Calculated properties

When SnSi4C5 [R3m, #160] ([1-100]–[0001] shear strain: +1.5%) is calculated with GFN1-xTB (tight binding), the hole effective mass (harmonic mean over directions) is 1.158 m0, the E_strained − E_unstrained is 0.760 meV atom⁻¹ and the τ is 1.392 GPa.

We ran GLLB-SC on GaIn3P4 [P-43m, #215] (-3% equibiaxial strain in (001), other strain components zero) and found that its hole effective mass (harmonic mean over directions) is 0.237 m0.

When TaSbO5 [Pm, #6] is calculated with PBE, the hole effective mass (harmonic mean over directions) is 2.027 m0.

We ran r2SCAN+D3(BJ)-ATM on Ge3Si3N8 [Cc, #9] (remark: doubtful) and found that its hole effective mass (harmonic mean over directions) is 1.504 m0.

We ran optB88-vdW on WMoS4 [Pmma] (at 4 GPa) and found that its hole effective mass (harmonic mean over directions) is 0.573 m0.

We ran rev-vdW-DF2 on GaN [P6_3/mmc, #194] (remark: doubtful) and found that its hole effective mass (harmonic mean over directions) is 1.657 m0. When GaN (phase not stated) is measured, the hole mass is 0.6 m_e (4 K).

We ran PBEsol on NbScO4 [P2_1/c, #14] and found that its hole effective mass (harmonic mean over directions) is 0.927 m0.

We ran rev-vdW-DF2 on MoWTe4 [P-6m2, #187] ([1-100]–[0001] shear strain: +3.6%) (remark: doubtful) and found that its hole effective mass (harmonic mean over directions) is 1.441 m0.

When Zn5Mg3O8 [P3m1, #156] (ε_[1-100] = +1%, uniaxial) is calculated with PBEsol, the hole effective mass (harmonic mean over directions) is 0.766 m0, the E_strained − E_unstrained is 0.421 meV atom⁻¹ and the applied uniaxial stress (σ > 0 for tension) is 1.198 GPa.

We ran PBEsol on Zn2GeSiN4 [Pc] (-1.5% biaxial strain in the (010) plane) and found that its hole effective mass (harmonic mean over directions) is 1.051 m0, its E_strained − E_unstrained is 6.319 meV atom⁻¹ and its half-trace of the in-plane stress tensor (compression negative) is -6.199 GPa.

When Bi3AsO7 [P-1, #2] (+1% equibiaxial strain in (001), other strain components zero) is calculated with PBE, the hole effective mass (harmonic mean over directions) is 1.843 m0, the E_strained − E_unstrained is 1.081 meV atom⁻¹ and the half-trace of the in-plane stress tensor (compression negative) is 1.539 GPa.

When MgGeSb2 [Pna2_1, #33] (+0.5% isotropic strain within the (001) plane) is calculated with PBEsol, the hole effective mass (harmonic mean over directions) is 0.094 m0, the E_strained − E_unstrained is 0.376 meV atom⁻¹ and the half-trace of the in-plane stress tensor (compression negative) is 0.410 GPa.

When Sr4ZrTi3O12 [Pmmm] (+1% biaxial strain in the (010) plane) is calculated with PBEsol (remark: doubtful), the hole effective mass (harmonic mean over directions) is 1.221 m0.

We ran LDA on SnPbI4 [R-3m, #166] and found that its hole effective mass (harmonic mean over directions) is 0.490 m0, its G_Hill is 8.71 GPa, its E_Hill is 22.79 GPa, its stiffness matrix element C11 is 30.98 GPa and its stiffness matrix element C12 is 13.86 GPa.

We ran PBEsol on vacancy-ordered double perovskite PtCs2Cl6 (+1.5% isotropic strain within the (001) plane) (remark: doubtful) and found that its hole effective mass (harmonic mean over directions) is 3.198 m0.

We ran GFN1-xTB (tight binding) on Ge2Si3 [C2/m] (remark: doubtful: the gap is so narrow that the bands may be inverted) and found that its hole effective mass (harmonic mean over directions) is 0.197 m0.

When NbTaAl2O8 [Pnc2, #30] is calculated with PBEsol, the hole effective mass (harmonic mean over directions) is 1.438 m0.

When Hf2ScNaO6 [I-42m, #121] (P = 16 GPa) is calculated with GLLB-SC, the hole effective mass (harmonic mean over directions) is 1.437 m0.

When SnHf2O6 [P-3m1, #164] is calculated with r2SCAN, the hole effective mass (harmonic mean over directions) is 0.965 m0.

We ran PBE on Rb2ZrF6 [P-3m1] (remark: doubtful) and found that its hole effective mass (harmonic mean over directions) is 7.913 m0.

We ran PBEsol on M'-TaLuO4 (+2% strain along the [010] axis, no transverse cell relaxation) and found that its hole effective mass (harmonic mean over directions) is 1.806 m0, its E_strained − E_unstrained is 1.688 meV atom⁻¹ and its applied uniaxial stress (σ > 0 for tension) is 2.549 GPa.

When Ca4ZnO5 [R-3m] is calculated with PBEsol, the hole effective mass (harmonic mean over directions) is 0.916 m0.

We ran PBE on a 2D form of Bi2S3 (uniaxial strain of +3% parallel to the shortest primitive vector) (remark: doubtful) and found that its hole effective mass (harmonic mean over directions) is 0.862 m0.

When AlH3 [R-3c, #167] (-2.4% isotropic strain within the (0001) plane) is calculated with r2SCAN (remark: doubtful), the hole effective mass (harmonic mean over directions) is 1.502 m0.

We ran PBE on Hf2GeSiO8 [I-4, #82] (+2% isotropic strain within the (100) plane) and found that its hole effective mass (harmonic mean over directions) is 1.401 m0 and its half-trace of the in-plane stress tensor (compression negative) is 6.726 GPa.

We ran PBE on ScLaS3 [Pnma, #62] (-0.75% isotropic strain within the (010) plane) and found that its hole effective mass (harmonic mean over directions) is 0.445 m0.

We ran GLLB-SC on Sb2SSeTe [R3m, #160] and found that its hole effective mass (harmonic mean over directions) is 0.791 m0.

When SnSi4Ge5 [I-4, #82] (ε_[001] = -0.5%, uniaxial) is calculated with r2SCAN, the hole effective mass (harmonic mean over directions) is 0.140 m0, the E_strained − E_unstrained is 0.215 meV atom⁻¹ and the applied uniaxial stress (σ > 0 for tension) is -0.542 GPa.

We ran mBJ on BiCoTi [F-43m, #216] and found that its hole effective mass (harmonic mean over directions) is 0.671 m0.

When AsNbO4 [Cmmm, #65] is calculated with LDA, the hole effective mass (harmonic mean over directions) is 1.667 m0.

We ran LDA on B3NP2 [Imm2, #44] (+3% equibiaxial strain in (100), other strain components zero) and found that its hole effective mass (harmonic mean over directions) is 0.303 m0.

When ZrGeSi4N8 [R3m, #160] is calculated with LDA, the hole effective mass (harmonic mean over directions) is 0.803 m0.